Computed values

crystal  space group  system  functional  remark  result
gas-phase dissociation InMe(dmp)⁻ → In(dmp) + CH3⁻  -  dmp: 3-dimethylaminopropyl  ωB97M-V//ωB97X-D3(BJ)  not checked against measurements  fragmentation energy at 0 K 2.10 eV
Si(001) with an overlayer of SiO2 (model 3)  -  O atom (bonded to 2 Si at 1.60 Å with an angle of 163°; 5.5 Å from the defect's centre; 3.6 Å into the amorphous SiO2 from the interface) at interstitial H (charge +1; 4.8 Å into the amorphous SiO2 from the interface) in a stack  HSE06 ΔSCF  atoms' shifts narrowly missed their lab check; one small model of the interface  ΔBE (O 1s, same atom, with defect minus without) 0.55 eV
zinc-blende GaP  F-43m  O on P's site, charge -1, atom: Ga with 1 O at 2.07 Å, 2 P at 2.47 Å and 1 Ga at 2.65 Å, 2.1 Å from the defect  PBEsol ΔSCF on r²SCAN geometries  such values missed their lab check, which had only other elements  Ga 2p binding energy shift with respect to the pristine bulk -0.45 eV
gaseous GaFI  -  name: fluoroiodogallium  ωB97M-V without VV10//ωB97X-D3(BJ)  -  net dipole moment 2.02 D
reaction NH3 + Ge(OH)2(GeH3)2 → GeH4 + Ge(OH)2(NH2)(GeH3) in aqueous solution  -  undissociated molecules at 1 mol/L in pure water, no explicit solvent  LC-ωPBE-D3(BJ)/SMD//B3LYP-D4  checked against only a few measurements  change in Gibbs energy on reaction at 25 °C 5.5 kJ mol⁻¹
reaction AlH(Cp)* → AlH* + (Cp)* on Al-terminated Al3Ti(110)  -  -  optB88-vdW//rev-vdW-DF2  this method puts whole depositions too far uphill  reaction energy with each species adsorbed separately 0.38 eV
amorphous Ga-Zn-O with Ga:Zn = 1:2  -  Zn atom (neighbours O at 1.91, 1.96, 1.99 and 2.03 Å; nearest metal Zn at 2.94 Å; 4.34 Å from the defect) at an O vacancy (charge +1; the missing O was bonded to 1 Ga and 3 Zn; nearest metals Ga at 2.0 Å, Zn at 2.2 Å, Zn at 2.3 Å, Zn at 2.7 Å and Zn at 3.3 Å)  r²SCAN  not checked against measurements; a learned potential made the glass; the isotropic part lacks core polarization; this form is never the stable one in HSE06  zinc-67 isotropic hyperfine constant 11.7 MHz; ⁶⁷Zn hyperfine principal value (smallest in magnitude) 10.7 MHz; ⁶⁷Zn hyperfine tensor eigenvalue of second-largest magnitude 11.4 MHz; principal value of A(⁶⁷Zn) with the largest magnitude 12.9 MHz
layered hexagonal (held flat) GaN with Mg on 25% of the cation sites and Si on 25% of the cation sites  -  stress-free, one quasi-random Ga24Mg12Si12N48 cell  LDA  not checked against measurements  ΔE relative to wurtzite 377.6 meV per formula unit
polar orthorhombic (space group No. 29) ZrO2 with Si on 3.12% of cation sites and uncompensated V_O on 1.56% of the O sublattice  -  stress-free, one quasi-random Zr31SiO63 cell, uniform polarization reversal with the polar and spacer layers swapping roles  r²SCAN  not checked against measurements  ΔEsw (switching barrier) 33.8 meV per formula unit; total energy change on polarization reversal with the dopant configuration frozen 26.1 meV per formula unit; c-axis spontaneous polarization, half the polarization change on switching 46.1 μC/cm2
MgAg2In  Fm-3m  -  PBEsol + Boltzmann transport with electron-phonon scattering  the same calculation in r2SCAN missed its lab check on Hall coefficients for a constant mean free path; the lattice has imaginary phonons at 295 K in one or more functionals  ordinary low-field Hall coefficient RH at 295 K (negative for electrons) 1.22 ×10⁻¹⁰ m³/C; lattice-scattering-limited Hall mobility at 295 K 19 cm² V⁻¹ s⁻¹
second intermediate in the aqueous cleavage of the Ge-O bond of Ge(OH)3-OGe(OH)3 (a cluster model of GeO2) by H2O2 (keeping its O-O bond)  -  3 further explicit waters, etchant at 1 mol/L, associative path; at this point: adduct  ωB97M-V/SMD//B3LYP-D4  -  Wiberg bond order between the central Ge and the leaving O 0.39; intrinsic atomic orbital partial charge on the central germanium atom 1.74 e; IAO atomic charge on the departing O atom -0.80 e
otherwise H-passivated Si(110) surface  -  reaction SiHCl3(g) → SiCl3* + H* (dissociative adsorption) at two bonded surface atoms (bare Si and bare Si), 1.25 nm² cell  RPBE//r²SCAN+rVV10  not checked against measurements  energy of adsorption before reaction, with negative values for bound states 0.29 eV; reaction energy relative to the separated reactants -1.30 eV
Ni5Al3  Cmmm  Ni vacancy, site of multiplicity 2 and symmetry mmm, with the a axis shorter than b  r²SCAN + dilute-defect thermodynamics with r²SCAN vibrations  this method missed its lab check on diffusion in compounds  log10 of the equilibrium defect concentration per lattice site at 400 °C in the stoichiometric crystal -10.9; log10 of the equilibrium defect concentration per lattice site at 400 °C with 0.2 at.% excess Al -10.5; log10 of the equilibrium defect concentration per lattice site at 400 °C with 0.2 at.% excess Ni -11.4
stepped silicon (001)-(2×1) surface, rebonded SB edge structure, all other surface sites capped by H  -  reaction SiH2Cl2(g) → SiH2Cl* + Cl* (dissociative adsorption) at two neighbouring rebonded atoms at a step's foot (bare Ge and bare Ge), 4.73 nm² cell  r²SCAN+rVV10  -  interatomic distance of the newly created Si-Ge bond in the reaction product 2.37 Å; interatomic distance of the newly created Cl-Ge bond in the reaction product 2.20 Å
Zn and Zr co-doped wurtzite GaN (16.7% and 16.7% of cation sites, respectively)  -  (0001) film at -2% biaxial strain, one quasi-random Ga32Zn8Zr8N48 cell, single domain  GGA-PBEsol  not checked against measurements  piezoelectric modulus e33 1.17 C/m2; piezoelectric modulus e31 -0.66 C/m2; piezoelectric modulus e15 -0.40 C/m2; effective piezoelectric stress coefficient e31,f of a clamped film -1.13 C/m2
Ruddlesden–Popper (RP) compound Sr2TiO4  -  (001) film at 0% biaxial strain, space group I4/mmm  GGA-PBEsol  not checked against measurements  calculated band gap 2.00 eV
6-atom Sn cluster on the Ru(0001) surface  -  lowest form found, unreacted with the surface  GGA-PBEsol  the same calculation in r2SCAN+rVV10 missed its lab check  Eb/n relative to isolated adatoms (positive = attractive) 0.20 eV; detachment energy of one atom to an isolated adatom 0.24 eV; ΔE of fission into supported clusters of size 4 and 2 0.24 eV; ΔE of fission into supported clusters of size 3 and 3 0.16 eV
In-Ga-Zn oxide (amorphous, 4:1:1 metal atomic ratio)  -  O atom (bonded to 3 In and 1 Ga; 3.98 Å from the defect) at interstitial H (charge +1; as a hydroxyl; nearest metals In at 2.7 Å, In at 2.8 Å, In at 2.9 Å, In at 3.0 Å and In at 3.1 Å)  r²SCAN  such values missed their lab check; a learned potential made the glass; includes a lasting rearrangement of the glass  ¹⁷O NMR quadrupolar coupling parameter C_Q -1.68 MHz; ηQ 0.81
bare Cu(111) versus amorphous SiO2 with 4.1 OH per nm²  -  initial uptake of HfCl4 after the inhibitor butylphosphonic acid (100 Pa; a full layer wherever it stays), precursor at 10 Pa  transition-state theory on rev-vdW-DF2//r²SCAN+rVV10 (no better than guessing on published processes)  this method missed its lab check on sticking probabilities; first steps on ideal surfaces, not a film's selectivity; one patch of a glass that a learned potential made; the limits are for a further step that takes 1 s or no time; the slab has a lower form; this approach missed its lab check on selectivity; uptake on Cu(111) is rough; uptake on SiO2 may be too high  lower bound on the base-10 logarithm of the uptake rate on Cu(111) relative to SiO2 at 150 °C -19.6; lower bound on the base-10 logarithm of the uptake rate on Cu(111) relative to SiO2 at 250 °C -19.1; lower bound on the base-10 logarithm of the uptake rate on Cu(111) relative to SiO2 at 350 °C -18.7; upper bound for the uptake rate on Cu(111) relative to that on SiO2, as log10, at 150 °C -13.1; upper bound for the uptake rate on Cu(111) relative to that on SiO2, as log10, at 250 °C -11.3; upper bound for the uptake rate on Cu(111) relative to that on SiO2, as log10, at 350 °C -10.1
(0001) surface of β-Si3N4 bearing 6.0 NH2 and 6.0 NH per square nanometer  -  gain peak (mostly the bend of NH bonded to two Si) in the infrared difference spectrum (after less before, reacting groups only, field normal to the surface, 20 cm-1 line width) of the step N-H* + SiH3(NiPr2) → N-SiH3* + HNiPr2, 1.5 nm² cell  r²SCAN+rVV10  not checked against measurements; the product may have lower forms  increase in infrared intensity per cell (equivalent single line of the same height) 87 km/mol
aqueous equilibrium [TiO(H2O)5]²⁺ + HSO4⁻ + H⁺ ⇌ [Ti(SO4)(H2O)5]²⁺ + H2O  -  ligand, in any protonation state: sulfate  r²SCAN-D4/SMD//B3LYP-D4 with 12 explicit outer waters  not checked against measurements, and ωB97M-V/SMD's mean absolute error on binding constants is 1.8 log units; a species may have a lower form  log Keq at 25 °C -2.9
Al3Ni  Pnma  Cl_i defect  r²SCAN  not checked against measurements; a host atom left its site as it relaxed  defect formation energy relative to the lowest-energy Cl site at the Al-rich limit where a native defect becomes spontaneous 1.46 eV; defect formation energy relative to the lowest-energy Cl site at the Ni-rich limit where a native defect becomes spontaneous 1.44 eV; E_f − E_f,min for Cl sites at mid-range chemical potentials 1.11 eV
wurtzite GaN  P63mc  Al on Ga's site next to F on N's site, charge +2, atom: F with 1 Al at 1.88 Å and 3 Ga at 2.31 to 2.41 Å, part of the defect  r²SCAN  -  F Bader charge q (ground state) -0.89 e
absorbed moisture (a single H2O, molecular or as two -OH groups) in amorphous indium-gallium-zinc oxide with a metal atom ratio of 2:1:3  -  charge 0, as two hydroxyls, with O bonded to Zn at 2.08 Å, In at 2.20 Å, In at 2.30 Å, and O bonded to Zn at 2.00 Å, Zn at 2.01 Å, Zn at 2.31 Å  r²SCAN  a learned potential made the glass  highest harmonic LVM wavenumber of the defect in a rigid host 3362 cm⁻¹; average Bader charge of those O atoms -1.29 e
4H-SiC  -  Mg_i defect  HSE  a further charge may be stable; a lower state may be missing; this method missed its lab check  maximum stable charge state 2 e; lowest stable charge state q 0.00 e
gas-phase dissociative electron attachment e⁻ + SMe → H2CS + H⁻  -  parent molecule: methanethiyl radical  ωB97M-V//ωB97X-D3(BJ)  not checked against measurements  thermodynamic threshold (T = 0 K) 1.47 eV
ordered In0.125Al0.875N  Cm  Fe_i defect, an ordered alloy  r²SCAN  -  Bader charge on Fe for defect charge state q = +3 1.03 e; Bader charge on Fe for defect charge state q = +2 0.71 e; Bader charge on Fe for defect charge state q = +1 0.41 e; Bader charge on Fe for defect charge state q = 0 -0.19 e
reduced-density amorphous InGaZnO4 (ρ = 5.24 g cm⁻³)  -  O atom (bonded to 1 In, 1 Ga and 1 Zn; 3.80 Å from the defect) at an O vacancy holding two H (charge +2; as one H on metal and a hydroxyl; the missing O was bonded to 2 In and 2 Zn; nearest metals Zn at 1.9 Å, Zn at 2.0 Å, In at 2.3 Å, In at 2.7 Å and Ga at 3.5 Å)  r²SCAN  not checked against measurements; a learned potential made the glass; without the cell's charged background, about 0.2 eV higher per unit of positive charge; with the core hole its sign may differ  initial-state O 1s core-level shift (CLS) from the mean O binding energy in the defect-free film 0.03 eV; O 1s BE shift (initial state only, same atom, defective minus pristine) 0.00 eV
the gas-phase reaction BiMe2(NiPr2) → BiMe2 + NiPr2  -  -  PBE0-D3(BJ)  not checked against measurements  bond dissociation energy at 298 K (as an enthalpy) 164.4 kJ mol⁻¹; molar reaction entropy Δ_rS_m at 298 K and 1 bar 193 J/(mol K)
Pca2_1 Hf0.5Zr0.5O2 (001) slab in vacuum (2 cation layers)  -  polar axis c, Hf and Zr in alternate planes, with 1 × (OH⁻ added on the positive face and H⁺ added on the negative face) per 26 Å² cell  r²SCAN+rVV10  not checked against measurements; it may have no barrier to the lower form; only metastable  cation interlayer distance d_1,2, counted from the positive polar face 2.382 Å
amorphous Al2O3 film on amorphous SiO2  -  O atom (bonded to 1 Si at 1.60 Å and 1 Al at 1.73 Å with an angle of 109°; 4.7 Å from the defect's centre; 0.5 Å into the amorphous Al2O3 from the interface) at an O vacancy (charge 0; 1.7 Å into the amorphous SiO2 from the interface) in a stack  r²SCAN ΔSCF on HSE06 geometries  atoms' shifts narrowly missed their lab check; one small model of the interface  oxygen 1s binding energy minus its average over the interior of the amorphous Al2O3 lacking the defect -0.52 eV
reaction of TiF4 with HCOOH to form Ti(HCOO)F3 and HF in the gas phase  -  -  transition-state theory with Eckart tunneling on ωB97M-V//ωB97X-D3(BJ)  this method missed its lab check on rates  log10 of the high-pressure-limit rate constant (cm³ molecule⁻¹ s⁻¹) at 100 °C -18.0; log10 of the high-pressure-limit rate constant (cm³ molecule⁻¹ s⁻¹) at 200 °C -17.1; log10 of the high-pressure-limit rate constant (cm³ molecule⁻¹ s⁻¹) at 300 °C -16.4; log10 of the high-pressure-limit rate constant (cm³ molecule⁻¹ s⁻¹) at 400 °C -16.0